First-principles data

| Compound | System | Functional | Remark | Result |
|---|---|---|---|---|
| gaseous Fe(chd)(CO)3 | name: tricarbonyl(1,3-cyclohexadiene)iron | binary-encounter-Bethe (BEB) theory on Hartree-Fock orbitals with an ωB97M-V threshold | not checked against measurements; its ionization threshold is unsure | peak total electron-impact ionization cross section 23.2 Å²; electron energy at the peak of the ionization cross section 90 eV |
| gaseous SbCl2Br | name: bromodichloroantimony | binary-encounter-Bethe (BEB) theory on Hartree-Fock orbitals with an ωB97M-V threshold | this method missed its lab check | peak total electron-impact ionization cross section 13.8 Å² |
| gaseous XeF4 | name: xenon tetrafluoride | binary-encounter-Bethe (BEB) theory on Hartree-Fock orbitals with an ωB97M-V threshold | this method missed its lab check | peak total electron-impact ionization cross section 7.36 Å² |
| gaseous InH2(OEt) | name: ethoxodihydridoindium | binary-encounter-Bethe (BEB) theory on G0W0 levels//ωB97X-D3(BJ) | this method missed its lab check | peak total electron-impact ionization cross section 13.0 Å² |